Simulation summary

Task: estimate the LAK on r2SCAN geometries result for an O atom (neighbours Ga at 1.84 Å (which has 3 O), Ga at 1.88 Å (4 O), Zn at 2.05 Å (4 O); 2.51 Å from the defect) at an O vacancy (charge +1; the missing O was bonded to 1 Ga and 3 Zn; nearest metals Ga at 1.7 Å, Zn at 2.0 Å, Zn at 2.6 Å, Zn at 2.8 Å and Ga at 3.2 Å) in amorphous gallium-zinc oxide (1:5 Ga:Zn) (remark: not checked against measurements; a learned potential made the glass; this form is never the stable one in HSE06).
Answer: ¹⁷O a_iso -40.3 MHz, ¹⁷O hyperfine principal value (smallest in magnitude) -23.8 MHz, intermediate-magnitude principal value of the ¹⁷O hyperfine tensor -24.3 MHz and largest-magnitude principal value of the ¹⁷O hyperfine tensor -72.9 MHz

Task: estimate the ωB97X-D3(BJ) result for the gas-phase oxidative addition Rh(CH2CHCH2)(CO) + GeH4 → RhH(CH2CHCH2)(GeH3)(CO) (remark: the bond is only partly broken in the product).
Answer: ΔS_rxn at 298 K and 1 bar -145.3 J/(mol K) and ΔZPE of reaction 6.7 kJ/mol

Task: estimate the r2SCAN-D4//ωB97X-D3(BJ) result for the gas-phase ligand exchange MoH2(O)Cl2 + SiH4 → MoH3(O)Cl + SiH3Cl (remark: not checked against measurements).
Answer: enthalpy of reaction at 298 K 11.3 kJ/mol

Q: What does r2SCAN give for O interstitial near SiO2 on both polar faces of Al0.25Ga0.75N (0.3 Å into the amorphous SiO2 from interface 2, the N face, (000-1), of Al0.25Ga0.75N against SiO2, bonded to 1 Ga + 1 O + 1 Si at charge +2, bonded to 1 Ga + 1 Si at charge -2, Fermi level at the VBM of Al0.25Ga0.75N, against O2 molecules) (remark: one site in one model; the defect moves or rebonds away from this site; not checked against measurements)?
A: The formation energy, charge state 0 is 0.37 eV.

Task: estimate the PBEsol result for the band of the N-Si stretch of Si bonded to three C and N (mixed with the Ti-N stretch of N bonded to Si and five Ti; motion of the slab's own bonds; one mode per cell) at the reacting site after the step SiMe3Cl → SiMe3* + Cl* on bare TiN(100) surface with no adsorbates (1.2 nm² supercell) (remark: not checked against measurements; the product may have lower forms).
Answer: out-of-plane IR intensity per cell 19 km/mol

Q: What does PBEsol give for a 4-atom Mg cluster on bare monoclinic HfO2(-111) (unreacted with the surface) (remark: the same calculation in r2SCAN+rVV10 missed its lab check; the flat form isn't level)?
A: The energy difference between heaped or upright and flat-lying structures (former minus latter) is 0.21 eV.

Q: What does PBEsol on HSE06 geometries give for an Ag–N defect pair (Ag(Zn)–N(O)) in zinc(II) oxide (ZnO) (charge +1, spin 1/2, about Cs symmetry, nucleus: Zn with 3 O at 1.94 to 1.96 Å, 3.09 Å from the atom with the most spin, mean of 2 alike) (remark: this charge is never the stable one; the ground state is unsure; the isotropic part lacks core polarization)?
A: The ⁶⁷Zn isotropic hyperfine interaction A_iso is -16.7 MHz and the axial component (A∥ − A_iso)/2 of the ⁶⁷Zn hyperfine tensor is -1.13 MHz.

Q: What does G₀W₀@r2SCAN + r2SCAN+rVV10 relaxation energies give for Rh on In's site in In3AlAs4 (space group P-43m) (an ordered alloy) (remark: spin-orbit coupling matters here, and is left out; less sure for a partly filled d or f shell; a charge may not be stable; not converged with the cell's size; not checked against measurements)?
A: The (2+/+) defect level above the top of the valence band is 0.15 eV.

Task: estimate the LAK on r2SCAN geometries result for an O atom (bonded to 4 In; 2.72 Å from the defect) at interstitial H (charge -1; as H on metal; nearest metals Zn at 1.7 Å, In at 1.8 Å, In at 2.8 Å, In at 2.8 Å and Ga at 3.4 Å) in In-Ga-Zn oxide (amorphous, 3:1:2 metal atomic ratio) (remark: such values missed their lab check; a learned potential made the glass; usually not the lowest form at this charge).
Answer: nuclear quadrupole coupling constant C_Q of ¹⁷O 3.53 MHz

Task: estimate the optB88-vdW//rev-vdW-DF2 result for the reaction Rh(EtCp)(chd)* → Rh(cyclo[CH2CHCHCHCHCH])(EtCp)* + H* on Rh(111) precovered with 7.6 CO per nm² (1.57 nm² cell, chd: 1,3-cyclohexadiene) (remark: the same calculation in rev-vdW-DF2 missed its lab check on clean surfaces' barriers).
Answer: activation energy from the adsorbed reactant 0.67 eV and coverage-induced shift of the transition-state energy from its clean-surface value, both relative to the gas phase -0.80 eV

Task: estimate the r2SCAN+rVV10 result for a gain peak (mostly the symmetric Si-H stretch of SiH3 bonded to Si) in the infrared difference spectrum (after less before, reacting groups only, field normal to the surface, 20 cm-1 line width) of the step SiH3CH3(g) → SiH3* + CH3* (at the two atoms of one dimer (bare Si and bare Si)) on (2×1) Si(001) with H termination everywhere else (2.4 nm² supercell) (remark: not checked against measurements; the product may have lower forms).
Answer: ΔI_IR gained per cell (equal-height single line) 30 km/mol

Q: What does harmonic transition-state theory on rev-vdW-DF2 give for the elementary step Al(CH3)2Cl* → Al(CH3)Cl* + CH3* over the Al termination of Al3Ta(110) covered by an additional 17.2 Al atoms per nm² (1.4 nm² surface supercell) (remark: this method missed its lab check on clean surfaces' barriers; may be too fast, as any rise to the separated fragments isn't counted)?
A: The log10 k_fwd (s⁻¹) at 200 °C is 8.1, the log10 k_fwd (s⁻¹) at 300 °C is 8.7, the log10 k_fwd (s⁻¹) at 400 °C is 9.2 and the log10 γ at 300 °C, γ = reaction probability per gas-surface collision is -0.6.

Q: What does HSE06 give for V_As near the Al2O3/As-terminated In0.5Ga0.5As(001) interface (site 3.8 Å inside In0.5Ga0.5As from interface 1, where the upper (001) face of In0.5Ga0.5As, terminated by As, meets Al2O3, with 2 Ga and 2 In nearest neighbours) (remark: one site in one model; this method missed its lab check)?
A: The isotropic Ga-69 hyperfine coupling constant of the atom with the largest spin density, charge state 0 is 533.1 MHz.

Task: estimate the PBE0-D3(BJ)//ωB97X-D3(BJ) result for the gas-phase ion-pair formation e⁻ + Hf(NMe2)3(NSi2H6) → Hf(NMe2)2(NSi2H6)⁺ (rearranged) + NMe2⁻ + e⁻ (remark: not checked against measurements).
Answer: reaction threshold energy from thermochemistry at 0 K 8.58 eV

Task: estimate the r2SCAN+rVV10 result for the clean Ru(10-10) surface after uptake of 13.1 I atoms/nm² (surface unit cell of 0.92 nm²) (remark: a rebuilt layer, which a real surface needn't reach; from a provisional projection; its electronic state is in doubt; r2SCAN+rVV10's magnetism here may be an artefact).
Answer: avg. ICOHP (Ru–Ru back bonds, intact), before modification, surface Ru binding 2 added I -1.65 eV and mean ICOHP of remaining ruthenium–ruthenium back bonds after the modification at surface Ru attached to 2 added I -1.54 eV

Task: estimate the r2SCAN with half a core hole result for an O atom (neighbours Ga at 1.86 Å (which has 4 O), In at 2.08 Å (5 O), In at 2.17 Å (6 O)) in amorphous InGaZnO4 quenched at 3 K/ps (non-defective cell, melt-quench realization 8, spectrum broadened by 1 eV, photon energies calibrated using the experimental ZnO peak) (remark: such values missed their lab check; a learned potential made the glass).
Answer: O K-edge absorption threshold (taken at a cross-section of 0.25 Mb) 531.82 eV, center of mass of the O K-edge XAS spectrum between 528 and 548 eV 538.57 eV, energy of the 1st of 2 peaks in the oxygen K-edge X-ray absorption spectrum 533.8 eV and photon energy of O K-edge absorption peak 2 of 2 537.6 eV

Q: What does RPBE on rescaled rev-vdW-DF2 geometries give for outward diffusion of F at the Al-terminated θ-CuAl2(001) surface (the most weakly bound atom of an adsorbed layer of 9.6 F atoms/nm² (7 per cell), with the others left on the surface, from its most stable site 2.15 to 5 Å deep to that up to 2.15 Å deep) (remark: not checked against measurements; the layer reconstructs the surface, and other reconstructions may be lower; a whole plane shifted sideways, so it may depend on the slab's size; the saddle leads to a state with a displaced host atom)?
A: The ZPE-uncorrected overall barrier is 0.44 eV.

Task: estimate the TASK result for C on O's site with added F near the interface of amorphous HfO2 on amorphous In2O3 (2.3 Å into the amorphous In2O3 from interface 1) (remark: one site in one model; shallow levels aren't counted; includes a wider rearrangement of the stack).
Answer: Fermi-level-independent charge state in the band gap of amorphous In2O3 5 e

Q: What does r2SCAN molecular dynamics give for the recoil ejection of S from the surface of initially clean Mo(100) surface with S at a coverage of 15.2 × 10¹⁴ cm⁻² (6.365 eV S recoil perpendicular to and away from the surface, outermost site, 3 S–Mo surface bonds, cell area 0.79 nm², 0 K, one run)?
A: The height of the S atom above its initial position at 8.87 fs is 0.53 Å, the height of the S atom above its initial position at 19.84 fs is 1.05 Å, the height of the S atom above its initial position at 35.14 fs is 1.57 Å, the height of the S atom above its initial position at 56.75 fs is 2.07 Å and the height of the S atom above its initial position at 82.22 fs is 2.52 Å.

Task: estimate the HSE06 on r2SCAN geometries result for an H atom (of a hydroxyl; nearest O at 0.967 and 2.47 Å; its O has In at 2.20 Å (which has 6 O), In at 2.21 Å (6 O), In at 2.38 Å (5 O)) at interstitial H (charge +1; as a hydroxyl; nearest metals In at 2.6 Å, In at 2.7 Å, In at 2.7 Å, In at 3.0 Å and In at 3.1 Å) in In-Ga-Zn oxide (amorphous, 4:1:1 metal atomic ratio) (remark: such values missed their lab check, which had only other elements; a learned potential made the glass).
Answer: ²H quadrupole coupling constant C_Q 0.301 MHz and EFG asymmetry parameter η 0.03

Q: What does r2SCAN+rVV10 with HSE06 band edges give for Pt at the Ga position in gallium(III) antimonide (GaSb) (remark: a further charge may be stable)?
A: The upper limit of the stable charge-state range is 0.00 e.

Task: estimate the r2SCAN result for trisilicon tetranitride (Si3N4) (space group P31c) (α-Si3N4-type, uniaxial-stress tension in the [0001] direction, remaining stresses relaxed) (remark: this method missed its lab check).
Answer: ideal tensile strength (first maximum of the true stress) 61.6 GPa and σ_ideal/E 0.146

Task: estimate the r2SCAN+rVV10 result for the etch step (*CH2)SiF2(CH3) + HF(g) + NH3(g) → *CH3 + NH3(g) + SiF3(CH3)(g) (HF breaking the last Si-C back bond, with NH3 as the proton's relay) on OH-terminated SiO2(101) (α-cristobalite, single silanols, 4.9 OH nm⁻²) (1.63 nm² supercell) (remark: a proton is already shared or passed in the adsorbed state; the saddle covers only a later part of the step).
Answer: zero-point vibrational energy (ZPVE) correction to the barrier height from the adsorbed state -0.09 eV

Task: estimate the B3LYP-D4/C-PCM result for the aqueous cleavage of the Si-N bond of Si(SiH3)3-NHSiH3 (a cluster model of silicon-rich nitride) by acid hydrolysis with H3O⁺ (3 extra explicit H2O, [etchant] = 1 M, associative pathway) (remark: this method missed its lab check; rough, as its top isn't a saddle; ωB97M-V's Si-N barriers are far below those from measured etch rates).
Answer: free-energy increase ΔG at 25 °C between the two states identified by ωB97M-V as setting the barrier 49.5 kJ/mol